Simulation summary

WSTe (space group R3m, no. 160) | r²SCAN+D3(BJ) | a-axis lattice constant: 3.347 angstrom | c-axis lattice parameter: 19.83 angstrom | crystal density: 8.895 g/cc | mean nearest-neighbour distance: 2.522 angstrom | shortest Te–X distance (X in the first shell): 2.709 angstrom | maximum first-shell bond length around tellurium: 2.709 angstrom